First-principles data

In$_{2}$O$_{6}$Sr$_{3}$(001) in I4/mmm, O termination above Sr, from the bulk band edges
functional: r2SCAN
ionisation energy: 4.6 eV

BaGa$_{2}$O$_{4}$(10$\bar{1}$0) in P6$_{3}$22, Ga$_{2}$O$_{3}$ termination above Ga$_{2}$O$_{3}$, from the bulk band edges
functional: r2SCAN
ionisation energy: 7.2 eV

GaNb$_{3}$O$_{9}$(210) in Pmc2$_{1}$, 2 O termination above O, from the bulk band edges
functional: r2SCAN
ionisation energy: 8.0 eV

Ba$_{3}$P$_{14}$(010) in P2$_{1}$/c, a half layer of Ba termination above P, from the bulk band edges
functional: HSE06
ionisation energy: 4.4 eV

C$_{6}$H$_{6}$CdN$_{10}$O$_{2}$S(101) in P$\bar{1}$, 2 O (out of C$_{2}$H$_{2}$O$_{2}$N) termination above S (out of NS), N (out of NS), N, HN$_{2}$, C$_{2}$H$_{2}$N (out of C$_{2}$H$_{2}$O$_{2}$N) and CHN, from the bulk band edges
functional: r2SCAN+rVV10
ionisation energy: 6.7 eV

cubic CaO$_{6}$Ta$_{2}$(100), a half layer of CaO$_{2}$ termination above 2 O, from the bulk band edges
functional: HSE06
ionisation energy: 7.8 eV

LiClO$_{4}$·3H$_{2}$O(10$\bar{1}$0) in P6$_{3}$mc, 2 O termination above ClOH$_{2}$, from the bulk band edges
functional: r2SCAN+rVV10
ionisation energy: 8.2 eV

Bi$_{2}$O$_{2}$Te(101) in I4/mmm, a half layer of Te termination above O, from the bulk band edges
functional: r2SCAN
ionisation energy: 5.1 eV